ilmenite-type manganese titanate, +2.25% shear strain between [1-100] and [11-20]; DFT-PBE (remark: doubtful); electron effective mass m* 2.43 m_e